DFT results

CaAl3AmO7 (space group P21) | HSE06 | computed Eg (direct) 3.44 eV
C14H17F2NO4 (space group P-1) | HSE06 | computed Eg (direct) 5.27 eV | computed band gap including spin-orbit coupling 5.25 eV
NaLiZnP2O7 (space group C2221) | HSE06 | computed Eg (direct) 6.39 eV | computed band gap including spin-orbit coupling 6.39 eV
CsTl2GaF6 (space group R-3m) | HSE06 | computed Eg (direct) 5.79 eV | computed band gap including spin-orbit coupling 5.58 eV | computed lowest direct bandgap including spin-orbit interaction 5.61 eV
Cs2KGdBr6 (space group Fm-3m) | HSE06 | computed Eg (direct) 5.42 eV
BaBe2(BO3)F3 (space group P63) | HSE06 | computed Eg (direct) 8.23 eV | computed band gap including spin-orbit coupling 8.22 eV
AsI (space group C2/m) | HSE06 | computed Eg (direct) 1.36 eV | computed band gap including spin-orbit coupling 1.24 eV | computed lowest direct bandgap including spin-orbit interaction 1.24 eV
Ag3TeSe3Cl (space group R3m) | HSE06 | computed Eg (direct) 2.04 eV | computed band gap including spin-orbit coupling 1.80 eV | computed lowest direct bandgap including spin-orbit interaction 1.99 eV